Relaxed structures from a DFT study of a Si dangling bond (backed by three N) near the interface of Si3N4 on the polar faces of Al0.25Ga0.75N

They can include metastable forms and reference structures, such as a clean host or a free molecule. Learned potentials proposed many of the starting structures, and made any amorphous part.

A reaction's end (Al20Ga55H23N146Si50), relaxed in r2SCAN:
294
Lattice="11.4786 0 0 -0.4415 11.4701 0 -0.3003 -0.2072 23.7841" pbc="T T T"
H 7.26 10.305 0.002
N 10.192 1.203 0.462
N 0.043 6.63 0.544
N 9.168 4.414 0.679
N 6.983 1.979 0.783
N 3.823 2.704 0.838
N 0.743 3.521 0.836
N 6.081 5.019 0.78
N 2.119 8.895 0.842
N 10.557 9.677 0.817
N 4.304 11.071 0.774
N 1.631 0.413 0.943
N 3.095 5.797 0.949
N 8.305 7.364 0.929
N 5.219 8.039 0.949
N 7.463 10.413 0.987
Ga 8.737 2.496 1.234
Al 0.399 1.676 1.347
Ga 10.143 7.856 1.337
Al 9.244 10.965 1.3
Ga 6.535 0.271 1.416
Ga 3.355 0.883 1.438
Ga 5.678 3.176 1.41
Ga 10.947 4.872 1.4
Ga 1.789 7.045 1.379
Al 0.831 10.184 1.407
Ga 2.572 4.09 1.458
Ga 7.827 5.563 1.456
Al 4.753 6.261 1.463
Ga 6.978 8.627 1.542
Ga 3.887 9.333 1.51
N 8.785 2.513 3.246
N 9.221 10.936 3.222
N 0.353 1.752 3.265
N 10.96 4.843 3.311
N 10.099 7.839 3.295
N 0.854 10.073 3.32
N 6.523 0.202 3.365
N 3.486 0.949 3.384
N 5.655 3.315 3.362
N 2.57 4.051 3.406
N 7.818 5.543 3.375
N 4.817 6.321 3.382
N 1.732 7.11 3.375
N 6.945 8.609 3.45
N 3.889 9.321 3.432
Ga 1.678 0.441 3.917
Ga 10.092 1.239 3.935
Ga 6.995 2.008 3.929
Al 3.035 5.824 3.929
Ga 10.54 9.649 3.926
Ga 3.895 2.748 3.99
Ga 0.798 3.513 3.965
Ga 9.198 4.282 3.952
Al 6.081 5.051 3.98
Ga -0.037 6.606 3.993
Ga 8.328 7.34 3.978
Al 5.21 8.075 4.014
Al 2.129 8.854 4
Ga 7.452 10.431 3.965
Ga 4.341 11.142 4.037
N 1.689 0.458 5.89
N 10.093 1.225 5.889
N 6.985 1.954 5.9
N 3.89 2.747 5.931
N 0.77 3.541 5.92
N 9.249 4.297 5.901
N 6.102 5.039 5.863
N 2.993 5.84 5.853
N -0.035 6.555 5.943
N 8.332 7.357 5.913
N 5.187 8.127 5.894
N 2.158 8.85 5.9
N 10.531 9.65 5.878
N 7.418 10.453 5.918
N 4.366 11.128 5.987
Al 6.544 0.21 6.532
Ga 8.758 2.496 6.512
Ga 5.665 3.254 6.535
Ga 2.564 4.048 6.525
Al 10.979 4.799 6.523
Ga 7.87 5.554 6.498
Ga 4.77 6.317 6.519
Al 1.716 7.093 6.494
Ga 10.11 7.872 6.531
Ga 6.973 8.641 6.504
Al 3.889 9.363 6.523
Ga 0.826 10.144 6.55
Ga 9.207 10.914 6.54
Ga 3.448 0.961 6.564
Ga 0.38 1.735 6.557
N 6.534 0.214 8.434
N 10.989 4.789 8.418
N 7.824 5.552 8.433
N 1.723 7.094 8.382
N 6.943 8.624 8.447
N 3.919 9.327 8.413
N 3.419 0.999 8.526
N 0.414 1.698 8.528
N 8.755 2.5 8.453
N 5.628 3.281 8.492
N 2.608 4.004 8.485
N 4.825 6.314 8.477
N 10.104 7.91 8.472
N 0.843 10.19 8.522
N 9.209 10.913 8.492
Ga 9.197 4.31 9.029
Ga -0.042 6.601 9.027
Ga 8.312 7.358 9.014
Al 5.219 8.089 9.029
Ga 10.085 1.234 9.11
Ga 6.979 1.996 9.092
Al 3.896 2.754 9.103
Ga 0.839 3.515 9.133
Al 6.105 5.03 9.05
Ga 3.018 5.813 9.09
Ga 2.151 8.856 9.112
Ga 7.426 10.407 9.083
Ga 4.306 11.133 9.065
Al 1.715 0.452 9.17
Ga 10.556 9.692 9.189
N 6.127 5.001 10.943
N -0.019 6.642 10.948
N 8.341 7.381 10.922
N 5.209 8.087 10.915
N 3.901 2.763 11.002
N 9.192 4.313 10.951
N 2.963 5.841 11.036
N 7.429 10.411 11.044
N 4.261 11.049 11.005
N 1.685 0.454 11.095
N 10.066 1.295 11.053
N 7.038 1.98 11.063
N 0.816 3.495 11.132
N 2.178 8.805 11.079
N 10.556 9.755 11.208
Ga 10.965 4.867 11.526
Ga 6.463 0.167 11.588
Al 8.784 2.579 11.579
Ga 5.668 3.229 11.629
Ga 7.859 5.62 11.582
Ga 4.782 6.273 11.555
Ga 10.097 7.9 11.6
Ga 6.982 8.596 11.561
Al 3.926 9.268 11.606
Ga 3.474 0.968 11.711
Al 0.349 1.707 11.655
Al 1.668 7.07 11.675
Ga 2.602 4.057 11.781
Ga 9.129 11.025 11.756
Ga 0.942 10.116 11.867
H 0.222 1.511 13.232
H 3.72 1.126 13.289
N 6.092 0.012 13.419
N 8.94 2.949 13.384
N 6.978 8.285 13.448
N 10.791 5.203 13.452
N 8.072 5.773 13.497
N 5.006 6.113 13.451
N 1.393 7.152 13.546
N 9.991 7.82 13.493
N 4.057 8.696 13.554
N 5.575 3.145 13.723
N 2.952 4.278 13.653
N 9.021 0 13.8
N 1.573 9.833 13.811
H 6.548 3.396 13.938
H -0.018 4.537 13.871
Si 9.145 4.569 13.935
H 4.259 9.631 13.948
Si 8.394 7.418 14.004
Si 5.488 7.622 14.041
Si -0.215 6.844 14.114
Si 4.555 4.659 14.208
H 0.44 2.655 14.292
Si 2.381 8.345 14.313
Si 5.604 1.347 14.444
H 9.321 10.975 14.352
Si 6.956 11.187 14.481
Si 8.838 1.725 14.563
N 0.55 3.392 15.003
N 7.259 1.389 15.141
Si 2.172 3.901 15.115
Si 0.896 10.609 15.103
N 1.527 0.811 15.366
N 10.67 10.656 15.525
N 9.199 4.325 15.603
N 3.371 2.743 15.704
N 8.464 7.861 15.711
N 4.657 0.47 15.767
N 10.093 1.841 15.765
N 5.688 7.659 15.753
N 6.587 10.182 15.784
N 4.71 4.842 15.94
N -0.383 6.796 15.866
Si 10.614 3.463 16.028
N 2.805 8.05 16.004
Si -0.099 0.817 16.127
Si 3.022 1.182 16.137
H 9.038 5.119 16.209
N 1.951 5.257 16.238
Si 7.035 8.594 16.289
Si 9.806 7.591 16.747
Si 4.369 7.933 16.745
N 1.284 10.03 16.745
Si 4.54 3.352 16.834
Si 5.267 10.87 16.774
H 6.429 2.077 16.923
Si 3.443 5.399 17.048
Si 0.504 5.756 16.998
Si -0.367 10.208 17.145
Si 2.506 9.171 17.448
N 4.243 9.581 17.381
N 11.074 4.215 17.468
N 5.701 2.378 17.578
H 6.807 6.073 17.733
N 2.588 1.356 17.782
N 10.301 8.925 17.787
N -0.143 0.328 17.854
N 9.401 6.439 17.939
N 4.052 6.705 17.948
N 6.851 0.132 18.024
N 3.492 4.01 18.05
N 7.089 8.778 18.001
H 2.028 0.621 18.186
N 0.619 6.748 18.434
H 8.738 2.152 18.503
Si 7.938 6.016 18.673
Si 7.376 10.373 18.721
Si 2.673 2.735 18.786
Si 10.06 3.896 18.909
Si 5.914 1.289 19.006
N 9.638 2.218 18.971
N 8.357 4.449 19.218
Si 10.582 6.511 19.213
N 2.106 8.854 19.186
Si 10.361 0.697 19.267
N 8.981 10.684 19.346
Si 10.118 9.309 19.493
Si 6.509 8.143 19.564
Si 4.277 6.286 19.669
N 4.982 -0.058 19.805
N 1.308 3.033 19.826
Si 1.61 7.274 19.794
N 10.937 4.983 19.933
N 3.823 2.295 19.96
N 5.42 4.905 20.018
N 2.57 5.867 20.132
N 7.519 6.902 20.123
N 4.9 7.935 20.106
N 6.407 2.486 20.233
N 9.936 7.774 20.153
N 6.647 9.772 20.165
Si 7.1 4.064 20.301
N 2.143 0.322 20.362
Si 1.723 10.066 20.434
Si 1.133 4.66 20.47
N -0.023 9.9 20.451
Si 3.775 0.74 20.647
Si 4.892 3.365 20.607
Si 4.797 9.752 20.65
Si 1.126 1.599 20.905
N 10.984 0.953 20.989
H -0.385 10.707 20.974
Si 8.739 7.434 21.317
N 0.717 7.378 21.423
H 0.175 8.242 21.379
N 3.152 9.872 21.524
Si 7.303 10.165 21.741
N 8.355 0.357 21.975
N 7.324 4.355 22.047
N 8.352 8.884 22.116
N 0.778 4.836 22.185
N 9.546 6.062 22.223
N 5.556 10.182 22.248
N 4.054 0.924 22.331
H 7.541 0.909 22.266
N 4.498 3.59 22.268
Si 9.804 1.288 22.36
N 1.655 2.293 22.398
N 10.1 3.063 22.374
H 5.22 6.001 22.384
H 6.065 7.295 22.407
Si -0.155 6.252 22.505
H 6.495 7.878 22.569
Si 8.945 4.433 22.69
Si 5.72 4.699 22.817
Si 4.059 10.82 22.807
Si 3.405 2.387 22.903
Si 0.365 3.359 22.896
H 1.9 8.667 23.605
H 10.181 9.44 23.576
H 7.967 7.255 23.7
H 4.942 7.888 23.715

A reaction's end (Al20Ga55H23N146Si50), relaxed in r2SCAN:
294
Lattice="11.4786 0 0 -0.4415 11.4701 0 -0.3003 -0.2072 23.7841" pbc="T T T"
H 7.281 10.308 0.018
N 10.198 1.203 0.472
N 0.045 6.633 0.535
N 9.176 4.409 0.678
N 6.991 1.981 0.78
N 3.833 2.716 0.833
N 0.752 3.525 0.836
N 6.093 5.026 0.77
N 2.125 8.901 0.845
N 10.564 9.683 0.817
N 4.304 11.079 0.773
N 1.637 0.419 0.941
N 8.308 7.372 0.919
N 5.256 8.042 0.927
N 3.105 5.803 0.959
N 7.471 10.423 1.003
Ga 8.742 2.499 1.24
Ga 10.143 7.859 1.328
Al 9.251 10.971 1.31
Ga 6.538 0.277 1.419
Ga 3.36 0.894 1.434
Al 0.405 1.681 1.351
Ga 5.689 3.188 1.397
Ga 10.953 4.874 1.397
Ga 7.839 5.573 1.445
Ga 1.791 7.05 1.377
Al 0.84 10.191 1.413
Ga 2.579 4.094 1.46
Al 4.77 6.268 1.46
Ga 6.995 8.634 1.549
Ga 3.905 9.329 1.494
N 8.791 2.516 3.249
N 9.229 10.939 3.228
N 0.359 1.756 3.267
N 10.966 4.847 3.309
N 10.105 7.843 3.289
N 0.862 10.078 3.322
N 6.528 0.206 3.367
N 3.492 0.955 3.381
N 5.663 3.321 3.355
N 2.576 4.055 3.406
N 7.827 5.548 3.368
N 4.827 6.328 3.377
N 1.736 7.113 3.372
N 3.898 9.321 3.42
N 6.952 8.615 3.455
Ga 1.685 0.447 3.917
Ga 10.099 1.243 3.939
Ga 6.998 2.013 3.929
Ga 9.203 4.287 3.949
Al 3.043 5.828 3.924
Ga 10.548 9.651 3.927
Ga 3.904 2.753 3.987
Ga 0.804 3.518 3.965
Al 6.09 5.056 3.975
Ga -0.032 6.61 3.99
Ga 8.336 7.343 3.977
Al 5.218 8.079 4.014
Al 2.138 8.858 3.994
Ga 7.457 10.437 3.968
Ga 4.345 11.144 4.031
N 2.998 5.844 5.849
N 1.694 0.461 5.89
N 10.098 1.228 5.891
N 6.988 1.958 5.9
N 3.896 2.751 5.929
N 0.775 3.544 5.919
N 9.253 4.3 5.899
N 6.108 5.042 5.859
N -0.03 6.559 5.941
N 8.337 7.36 5.912
N 5.192 8.13 5.893
N 2.164 8.853 5.896
N 10.536 9.652 5.879
N 7.423 10.457 5.92
N 4.369 11.13 5.983
Al 6.548 0.214 6.53
Ga 8.762 2.499 6.511
Ga 5.67 3.259 6.533
Ga 2.57 4.051 6.522
Al 10.983 4.802 6.521
Ga 7.875 5.557 6.497
Ga 4.774 6.32 6.517
Al 1.721 7.096 6.491
Ga 10.114 7.874 6.531
Ga 6.978 8.644 6.503
Al 3.893 9.366 6.522
Ga 0.832 10.146 6.548
Ga 9.212 10.917 6.541
Ga 3.453 0.964 6.562
Ga 0.385 1.738 6.557
N 6.536 0.216 8.434
N 10.992 4.791 8.417
N 7.827 5.554 8.432
N 1.726 7.097 8.38
N 6.945 8.626 8.446
N 3.922 9.33 8.412
N 3.422 1.002 8.524
N 0.417 1.7 8.528
N 8.757 2.502 8.453
N 5.631 3.284 8.491
N 2.611 4.007 8.483
N 4.827 6.316 8.475
N 10.107 7.912 8.472
N 0.846 10.192 8.521
N 9.212 10.915 8.492
Ga 9.199 4.312 9.028
Al 6.107 5.033 9.049
Ga -0.039 6.603 9.026
Ga 8.315 7.36 9.013
Al 5.221 8.091 9.028
Ga 10.087 1.236 9.109
Ga 6.981 1.998 9.091
Al 3.898 2.757 9.102
Ga 0.841 3.517 9.132
Ga 3.021 5.815 9.089
Ga 2.153 8.858 9.111
Ga 7.428 10.409 9.082
Ga 4.309 11.135 9.064
Al 1.718 0.454 9.169
Ga 10.559 9.694 9.189
N 6.127 5.002 10.943
N -0.019 6.643 10.948
N 8.342 7.382 10.921
N 5.209 8.088 10.914
N 3.901 2.765 11.002
N 9.193 4.314 10.951
N 2.963 5.842 11.036
N 7.429 10.412 11.044
N 4.261 11.05 11.004
N 1.686 0.455 11.094
N 10.067 1.296 11.053
N 7.038 1.981 11.062
N 0.816 3.496 11.132
N 2.178 8.807 11.079
N 10.557 9.756 11.207
Ga 10.965 4.867 11.525
Ga 6.463 0.168 11.588
Al 8.785 2.58 11.578
Ga 5.668 3.231 11.63
Ga 7.859 5.621 11.581
Ga 4.782 6.273 11.554
Ga 10.096 7.902 11.6
Ga 6.981 8.597 11.56
Al 3.926 9.269 11.605
Ga 3.475 0.969 11.71
Al 0.35 1.707 11.654
Al 1.668 7.071 11.675
Ga 2.602 4.058 11.781
Ga 9.129 11.026 11.756
Ga 0.942 10.118 11.867
H 0.226 1.509 13.231
H 3.723 1.127 13.289
N 6.09 0.009 13.419
N 8.939 2.947 13.384
N 6.975 8.285 13.447
N 10.789 5.203 13.451
N 8.07 5.773 13.496
N 5.003 6.112 13.452
N 1.389 7.154 13.546
N 9.987 7.82 13.492
N 4.053 8.696 13.554
N 5.572 3.145 13.724
N 2.948 4.278 13.655
N 9.018 -0.002 13.801
N 1.57 9.834 13.813
H 6.544 3.395 13.941
H -0.021 4.537 13.871
Si 9.143 4.568 13.933
H 4.257 9.63 13.948
Si 8.39 7.418 14.003
Si 5.484 7.621 14.04
Si -0.219 6.844 14.113
Si 4.551 4.659 14.209
H 0.439 2.652 14.291
Si 2.378 8.346 14.313
Si 5.599 1.344 14.443
H 9.317 10.973 14.353
Si 6.952 11.185 14.482
Si 8.834 1.723 14.563
N 0.546 3.39 15
N 7.255 1.387 15.142
Si 2.167 3.9 15.117
Si 0.89 10.607 15.106
N 1.52 0.809 15.375
N 10.664 10.651 15.528
N 9.196 4.322 15.601
N 3.365 2.741 15.705
N 8.459 7.86 15.71
N 4.653 0.466 15.767
N 10.089 1.838 15.768
N 5.683 7.658 15.752
N 6.583 10.179 15.786
N 4.704 4.839 15.941
N -0.391 6.794 15.864
Si 10.61 3.459 16.024
N 2.801 8.049 16.003
Si -0.106 0.811 16.134
Si 3.018 1.18 16.141
H 9.036 5.116 16.207
N 1.943 5.255 16.244
Si 7.03 8.591 16.293
Si 9.798 7.586 16.746
Si 4.365 7.931 16.745
N 1.277 10.024 16.747
Si 4.535 3.348 16.835
Si 5.263 10.867 16.774
H 6.421 2.07 16.92
Si 0.492 5.754 17
Si 3.437 5.396 17.05
Si -0.374 10.201 17.148
Si 2.502 9.168 17.448
N 4.239 9.579 17.383
N 11.067 4.211 17.465
N 5.695 2.371 17.577
H 6.801 6.047 17.69
N 2.592 1.354 17.79
N 10.29 8.92 17.789
N -0.151 0.318 17.859
N 9.389 6.436 17.938
N 4.048 6.704 17.947
N 6.851 0.124 18.028
N 7.079 8.77 18.006
N 3.489 4.006 18.051
H 2.031 0.619 18.193
N 0.592 6.752 18.434
H 8.746 2.138 18.49
Si 7.918 5.993 18.646
Si 7.368 10.363 18.732
Si 2.664 2.737 18.792
Si 10.055 3.888 18.904
Si 5.916 1.282 19.005
N 9.636 2.207 18.978
N 8.347 4.429 19.192
Si 10.557 6.514 19.222
N 2.099 8.851 19.184
Si 10.357 0.687 19.275
N 8.972 10.675 19.36
Si 10.102 9.299 19.492
Si 6.495 8.128 19.569
Si 4.266 6.281 19.668
N 4.975 -0.052 19.805
N 1.284 3.03 19.816
Si 1.593 7.269 19.782
N 10.92 4.98 19.93
N 3.794 2.314 19.99
N 5.418 4.909 20.017
N 2.55 5.856 20.107
N 7.49 6.863 20.1
N 4.886 7.93 20.116
N 6.39 2.481 20.228
N 9.887 7.775 20.166
N 6.635 9.758 20.17
Si 7.107 4.045 20.293
N 2.135 0.323 20.362
N -0.035 9.891 20.447
Si 1.71 10.068 20.428
Si 1.116 4.657 20.461
Si 4.886 3.378 20.611
Si 4.78 9.748 20.649
Si 3.768 0.747 20.65
Si 1.121 1.602 20.905
N 10.982 0.939 20.996
H -0.395 10.704 20.964
Si 8.687 7.376 21.321
N 0.688 7.369 21.398
H 0.146 8.233 21.356
N 3.135 9.892 21.519
Si 7.256 10.098 21.77
N 8.364 0.287 22.014
N 7.352 4.311 22.033
N 0.774 4.835 22.179
N 9.542 6.033 22.215
N 8.201 8.75 22.175
N 4.07 0.947 22.33
N 4.507 3.657 22.271
H 3.389 7.522 22.336
N 5.526 10.151 22.257
H 7.561 0.83 22.355
Si 9.805 1.259 22.372
N 1.666 2.301 22.392
N 10.111 3.04 22.377
H 5.517 6.142 22.395
Si -0.167 6.246 22.495
Si 8.959 4.405 22.686
H 3.243 6.875 22.677
Si 5.775 4.75 22.8
Si 4.048 10.833 22.807
Si 3.422 2.418 22.896
Si 0.371 3.355 22.895
H 1.899 8.673 23.608
H 10.214 9.454 23.577
H 7.946 7.324 23.692
H 4.982 7.884 23.691

A reaction's end (Al20Ga55H23N146Si50), relaxed in HSE06:
294
Lattice="11.4786 0 0 -0.4415 11.4701 0 -0.3003 -0.2072 23.7841" pbc="T T T"
H 7.284 10.301 0.005
N 10.195 1.203 0.461
N 0.041 6.63 0.537
N 9.17 4.414 0.676
N 6.987 1.978 0.803
N 3.825 2.703 0.835
N 0.747 3.521 0.833
N 6.083 5.016 0.776
N 10.559 9.677 0.826
N 4.307 11.066 0.767
N 8.307 7.364 0.932
N 2.118 8.896 0.85
N 1.633 0.411 0.957
N 3.095 5.797 0.969
N 5.223 8.037 0.958
N 7.468 10.409 0.992
Ga 8.741 2.495 1.236
Al 0.402 1.675 1.349
Ga 10.144 7.856 1.34
Al 9.247 10.965 1.309
Ga 6.539 0.265 1.416
Ga 3.361 0.881 1.437
Ga 5.679 3.177 1.41
Ga 10.95 4.871 1.394
Ga 1.787 7.046 1.38
Al 0.831 10.185 1.421
Ga 2.574 4.086 1.46
Ga 7.827 5.562 1.454
Al 4.755 6.258 1.469
Ga 6.981 8.624 1.549
Ga 3.889 9.331 1.512
N 8.789 2.513 3.248
N 9.222 10.934 3.229
N 0.354 1.752 3.268
N 10.961 4.843 3.307
N 10.1 7.837 3.298
N 0.856 10.071 3.33
N 6.525 0.198 3.367
N 3.491 0.948 3.383
N 5.657 3.314 3.363
N 2.571 4.048 3.407
N 7.821 5.541 3.374
N 4.821 6.32 3.386
N 1.73 7.109 3.376
N 3.891 9.32 3.433
N 6.947 8.608 3.455
Ga 1.682 0.442 3.914
Ga 10.094 1.238 3.937
Ga 6.997 2.006 3.926
Al 3.036 5.823 3.925
Ga 10.541 9.645 3.93
Ga 3.897 2.748 3.991
Ga 0.798 3.515 3.964
Ga 9.201 4.281 3.952
Al 6.084 5.048 3.982
Ga -0.036 6.603 3.995
Ga 8.328 7.336 3.982
Al 5.212 8.074 4.017
Al 2.133 8.851 4.003
Ga 7.451 10.431 3.969
Ga 4.343 11.14 4.039
N 1.691 0.457 5.889
N 10.094 1.223 5.89
N 6.986 1.953 5.899
N 3.891 2.745 5.932
N 0.771 3.539 5.919
N 9.25 4.295 5.901
N 6.105 5.036 5.865
N 2.995 5.838 5.851
N -0.035 6.554 5.944
N 8.333 7.355 5.916
N 5.19 8.124 5.896
N 2.16 8.848 5.902
N 10.532 9.647 5.881
N 7.42 10.451 5.92
N 4.367 11.126 5.988
Al 6.546 0.209 6.532
Ga 8.76 2.493 6.511
Ga 5.666 3.252 6.533
Ga 2.566 4.046 6.522
Al 10.98 4.797 6.524
Ga 7.872 5.552 6.499
Ga 4.771 6.315 6.516
Al 1.719 7.089 6.492
Ga 10.111 7.87 6.534
Ga 6.973 8.64 6.505
Al 3.892 9.36 6.523
Ga 0.828 10.143 6.547
Ga 9.208 10.913 6.542
Ga 3.449 0.959 6.564
Ga 0.382 1.733 6.555
N 6.536 0.212 8.436
N 10.99 4.786 8.419
N 7.826 5.549 8.434
N 1.724 7.091 8.381
N 6.944 8.622 8.449
N 3.921 9.325 8.413
N 3.421 0.996 8.525
N 0.415 1.696 8.525
N 8.756 2.498 8.453
N 5.63 3.279 8.49
N 2.609 4.003 8.482
N 4.825 6.311 8.475
N 10.104 7.907 8.474
N 0.844 10.187 8.519
N 9.21 10.911 8.493
Ga 9.197 4.306 9.028
Al 6.105 5.029 9.05
Ga -0.04 6.599 9.024
Ga 8.312 7.355 9.015
Al 5.221 8.085 9.027
Ga 10.086 1.232 9.107
Ga 6.98 1.995 9.09
Al 3.896 2.753 9.101
Ga 0.841 3.511 9.129
Ga 3.02 5.811 9.089
Ga 2.152 8.853 9.107
Ga 7.425 10.405 9.084
Ga 4.309 11.129 9.063
Al 1.715 0.45 9.166
Ga 10.557 9.69 9.189
N 6.127 4.997 10.943
N -0.019 6.638 10.947
N 8.341 7.377 10.923
N 5.21 8.082 10.915
N 10.067 1.293 11.05
N 3.901 2.761 11
N 9.194 4.31 10.951
N 2.963 5.839 11.035
N 7.429 10.408 11.047
N 4.264 11.043 11.003
N 1.685 0.449 11.088
N 7.037 1.978 11.06
N 0.818 3.494 11.125
N 2.176 8.803 11.074
N 10.555 9.752 11.208
Ga 10.967 4.862 11.524
Ga 6.464 0.165 11.59
Al 0.352 1.706 11.644
Al 8.785 2.577 11.575
Ga 5.667 3.225 11.626
Ga 7.859 5.616 11.58
Ga 4.781 6.268 11.555
Ga 10.096 7.896 11.6
Ga 6.982 8.592 11.562
Al 3.925 9.261 11.598
Ga 3.474 0.963 11.702
Al 1.667 7.069 11.673
Ga 2.603 4.055 11.778
Ga 9.13 11.025 11.752
Ga 0.941 10.114 11.863
H 0.233 1.509 13.223
H 3.707 1.119 13.284
N 6.096 0.027 13.423
N 8.942 2.946 13.38
N 6.976 8.273 13.449
N 10.796 5.197 13.451
N 8.076 5.766 13.494
N 5.009 6.102 13.451
N 1.387 7.155 13.545
N 9.986 7.81 13.492
N 4.054 8.685 13.551
N 5.571 3.139 13.729
N 2.949 4.278 13.654
N 9.021 0.006 13.804
N 1.571 9.831 13.809
H 6.542 3.394 13.941
H -0.019 4.534 13.875
Si 9.152 4.565 13.928
H 4.26 9.618 13.941
Si 8.391 7.407 14.004
Si 5.485 7.612 14.038
Si -0.219 6.839 14.111
Si 4.549 4.651 14.211
H 0.449 2.652 14.304
Si 2.379 8.346 14.31
H 9.319 10.985 14.357
Si 5.612 1.356 14.452
Si 6.956 11.198 14.485
Si 8.843 1.728 14.564
N 0.555 3.391 15.008
N 7.265 1.393 15.147
Si 2.175 3.907 15.12
Si 0.901 10.609 15.103
N 1.532 0.81 15.369
N 10.677 10.66 15.523
N 9.204 4.319 15.595
N 3.372 2.749 15.702
N 5.686 7.659 15.749
N 8.461 7.856 15.709
N 4.662 0.482 15.766
N 10.103 1.843 15.761
N 6.586 10.185 15.782
N 4.7 4.842 15.942
N -0.389 6.791 15.862
Si 10.617 3.463 16.024
N 2.805 8.051 16.001
Si -0.09 0.817 16.126
Si 3.027 1.188 16.137
H 9.039 5.109 16.202
N 1.945 5.257 16.244
Si 7.032 8.595 16.281
Si 9.805 7.588 16.744
Si 4.37 7.937 16.741
N 1.284 10.03 16.742
Si 4.533 3.353 16.837
Si 5.268 10.875 16.771
H 6.417 2.068 16.922
Si 3.437 5.401 17.049
Si 0.493 5.755 16.998
Si -0.366 10.209 17.142
Si 2.507 9.168 17.439
N 4.24 9.584 17.369
N 11.067 4.222 17.465
N 5.691 2.373 17.575
H 6.806 6.08 17.735
N 2.586 1.365 17.779
N 10.3 8.924 17.78
N -0.141 0.326 17.851
N 9.404 6.436 17.939
N 4.049 6.709 17.944
N 6.84 0.134 18.023
N 7.086 8.782 17.995
N 3.494 4.014 18.055
H 2.025 0.63 18.181
N 0.615 6.75 18.43
H 8.733 2.16 18.538
Si 7.941 6.019 18.674
Si 7.371 10.377 18.713
Si 2.678 2.736 18.789
Si 10.062 3.904 18.905
Si 5.899 1.295 19.004
N 9.649 2.224 18.969
N 8.359 4.453 19.22
Si 10.582 6.516 19.213
N 2.109 8.852 19.177
Si 10.365 0.699 19.265
N 8.979 10.688 19.335
Si 10.115 9.313 19.481
Si 6.509 8.146 19.557
Si 4.275 6.289 19.663
N 4.984 -0.058 19.803
N 1.317 3.039 19.829
Si 1.607 7.273 19.783
N 10.941 4.987 19.93
N 3.833 2.287 19.955
N 5.419 4.91 20.026
N 2.568 5.871 20.125
N 7.517 6.904 20.119
N 9.93 7.781 20.15
N 4.9 7.94 20.097
N 6.406 2.495 20.224
N 6.647 9.774 20.158
Si 7.096 4.074 20.3
N 2.141 0.324 20.354
N -0.021 9.903 20.432
Si 1.725 10.068 20.418
Si 1.135 4.668 20.467
Si 3.774 0.731 20.648
Si 4.895 3.363 20.607
Si 4.799 9.758 20.641
Si 1.13 1.605 20.901
N 10.989 0.953 20.988
H -0.379 10.71 20.955
Si 8.733 7.434 21.311
N 0.707 7.372 21.403
H 0.16 8.231 21.351
N 3.155 9.886 21.508
Si 7.303 10.163 21.734
N 8.365 0.348 21.979
N 7.326 4.353 22.044
N 8.339 8.876 22.116
H 7.55 0.907 22.246
N 0.777 4.836 22.181
N 9.544 6.06 22.217
N 5.557 10.184 22.237
N 4.05 0.923 22.33
N 4.502 3.586 22.265
Si 9.811 1.284 22.362
N 1.657 2.294 22.396
N 10.102 3.059 22.378
H 5.221 5.997 22.384
H 6.046 7.308 22.399
Si -0.162 6.248 22.494
H 6.486 7.886 22.557
Si 8.947 4.431 22.689
Si 5.723 4.696 22.812
Si 4.062 10.821 22.799
Si 3.406 2.386 22.899
Si 0.365 3.358 22.893
H 1.892 8.677 23.615
H 10.189 9.446 23.588
H 7.968 7.26 23.705
H 4.951 7.878 23.725
